V_O near the amorphous-Al₂O₃/ZnO(11-20) interface (0.5 Å deep in ZnO, measured from interface 1) was studied in HISS (remark: one site in one model; a metastable level in HSE06; the same calculation in HSE06 missed its lab check), where its Et − Ev (+2/+1), ZnO equals 2.92 eV and its Et − Ev (+1/0), ZnO equals 2.56 eV.